Calculated properties

| compound | symmetry | case | experiment | method | remark | result |
|---|---|---|---|---|---|---|
| orthorhombic Te$_{6}$O$_{11}$Cl$_{2}$ | No. 63 | Cl on the O site | - | the study of a defect in DD-RSH-CAM (with r²SCAN+rVV10's lattice and size correction) | - | DD-RSH-CAM donor ionization energy 2.28 eV; defect acceptor level above the VBM (DD-RSH-CAM) 2.78 eV; DD-RSH-CAM depth of the defect's deepest level from the nearer band edge 2.28 eV |
| tetragonal Sr$_{4}$Bi$_{2}$O | No. 107 | interstitial Cl atom | - | the study of a defect (r²SCAN+rVV10, against HSE06's band edges) | - | E$_{f}$(defect) at E$_{F}$ = (E$_{V}$ + E$_{C}$)/2 for the most favorable chemical potentials 1.59 eV; energy to form the interstitial from its elemental reservoir at a mid-gap Fermi level -1.93 eV |
| tetragonal ordered Ag$_{2}$Te$_{0.5}$S$_{2.5}$ | No. 87 | - | - | r²SCAN+rVV10 | - | formation enthalpy -0.1 eV atom⁻¹ |
| As3Se4 | C2/m | - | - | r²SCAN+rVV10 | - | cell volume per atom 23 Å³/atom |
| hexagonal SrIn$_{2}$(10-12) slab | No. 194 | - | - | r²SCAN+rVV10 | - | surface energy per unit area 0.8 J m-2 |
| triclinic Y$_{16}$Bi$_{15}$VO$_{48}$ | No. 1 | - | - | DFT-r2SCAN | - | modulus of rigidity 35 GPa; Young's modulus E 85 GPa |
| orthorhombic Tb$_{6}$Ni$_{2}$Ga(011) slab | No. 71 | non-spin-polarized | - | DFT-r2SCAN | - | work function φ 3.1 eV |
| tetragonal RbLiZn$_{2}$O$_{3}$ | No. 136 | - | - | derived from HSE06, and from the study of self-trapping (r²SCAN+rVV10, with the carrier's self-interaction removed), with any spin-orbit correction | - | computed band gap (including any spin-orbit correction) minus the self-trapped hole level depth 2.55 eV |
| monoclinic ZrNi$_{3}$Ge$_{2}$ | No. 12 | - | - | DFT-r2SCAN | - | cell volume per atom 14 Å³/atom |
| RhCd2 | P4/mmm | - | - | r²SCAN+rVV10 | - | bulk modulus K 105 GPa |
| Co2FeSi | Fm-3m | (211) surface | - | DFT-r2SCAN | - | surface energy per unit area 2.7 J m-2 |
| hexagonal NaRh$_{6}$B$_{4}$ | No. 191 | - | - | DFT-r2SCAN | - | formation enthalpy -0.2 eV atom⁻¹ |
| monoclinic Y$_{2}$Ta$_{3}$Ge$_{4}$ | No. 14 | - | - | DFT-r2SCAN | - | cell volume per atom 19 Å³/atom |
| cristobalite-type boron arsenate | - | - | density 3.64 g/cm³ (tetragonal, 298 K) | DFT-r2SCAN | - | ρ$_{calc}$ 3.63 g/cm3; cohesive energy of the solid 5.23 eV atom⁻¹ |
| triclinic Cu$_{2}$ZnSnSe$_{3}$S | No. 1 | - | - | the study of doping limits (r²SCAN, against HSE06's band edges) | - | n-type doping limit below the CBM 0.24 eV; p-type Fermi-level pinning energy above the valence-band maximum 0.06 eV |
| sphalerite-type cadmium telluride | - | - | band gap 1.5 eV (zinc blende), band gap 1.5 eV (sphalerite, at Γ) | DFT-HSE06 | - | computed smallest valence-to-conduction band separation at the same k-point 1.57 eV; bandgap calculated with spin–orbit coupling (SOC) 1.27 eV |
| tetragonal ordered Mg$_{0.2}$Cd$_{0.8}$S | No. 82 | - | - | DFT-r2SCAN | - | bulk modulus K 60 GPa |
| orthorhombic ScMoO$_{4}$ | No. 60 | - | - | r²SCAN0 | - | net magnetic moment μ 0.0 μB per atom |
| MgSnO3 | R3c | - | - | DFT-r2SCAN | - | ρ$_{calc}$ 5.70 g/cm3; energy relative to the most stable decomposition products 6 meV per atom; cohesive energy of the solid 5.01 eV atom⁻¹ |
| cubic YTh$_{31}$ | No. 221 | - | - | DFT-r2SCAN | - | computed bandgap 0.0 eV |
| rhombohedral Ho$_{3}$ScO$_{6}$(21-34) slab | No. 148 | - | - | DFT-r2SCAN | 4f levels left out | ionization energy 5.0 eV |
| cubic praseodymium stannate | No. 227 | - | - | DFT-HSE06 | 4f moments left out | net magnetic moment μ 0.0 μB per atom |
| orthorhombic Sc$_{4}$TlS$_{2}$ | No. 63 | - | - | DFT-r2SCAN | - | cell volume per atom 21 Å³/atom |
| monoclinic ordered GeTe$_{0.75}$Se$_{0.25}$ | No. 13 | - | - | r²SCAN+rVV10 | - | formation enthalpy -0.1 eV atom⁻¹ |
| rhombohedral Zr$_{6}$AlO(3-2-12) slab | No. 148 | - | - | DFT-r2SCAN | on (3−2−12), next to Zr | H$_{2}$ dissociation barrier relative to the adsorbed molecule at the r2SCAN level 0.10 eV; r2SCAN transition-state energy for H$_{2}$ dissociation -0.36 eV |
| monoclinic Pb$_{16}$Zn$_{4}$Ti$_{3}$GeNb$_{8}$O$_{48}$ | No. 8 | - | - | DFT-r2SCAN | - | ρ$_{calc}$ 8.13 g/cm3; energy relative to the most stable decomposition products 37 meV per atom; cohesive energy of the solid 5.34 eV atom⁻¹ |
| rhombohedral Fe$_{3}$Ga$_{2}$ | No. 166 | - | - | DFT-r2SCAN | - | computed bandgap 0.0 eV |
| pyrite-type PtSb2 | Pa-3 | (111) surface | - | DFT-r2SCAN | - | work function φ 4.6 eV |
| LiAlSe2 | Pna21 | - | - | r²SCAN+rVV10 | - | ρ$_{calc}$ 3.47 g/cm3; energy relative to the most stable decomposition products -91 meV per atom; cohesive energy of the solid 3.94 eV atom⁻¹ |
| Ni2V2O7 | P21/c | - | - | DFT-r2SCAN | - | highest magnetic moment on any atom 1.61 μ_B; magnetisation μ$_{0M}$ 0.00 T; magnetic energy difference ΔE = E$_{other}$ − E$_{FM}$ (lowest-energy other order) -6 meV per magnetic atom |
| rhombohedral ordered Mg$_{0.8}$Zn$_{0.2}$Se | No. 160 | Na on the Zn site | - | r²SCAN+rVV10, against HSE06's band edges | - | acceptor ionization energy ΔE$_{A}$ from the valence band edge 0.97 eV; ionisation energy of the defect's deepest level with respect to the closer band edge 0.97 eV |
| Cu2MgSiTe4 | I-42m | - | - | r²SCAN+rVV10 | - | ρ$_{calc}$ 5.23 g/cm3; energy relative to the most stable decomposition products 25 meV per atom; cohesive energy of the solid 3.43 eV atom⁻¹ |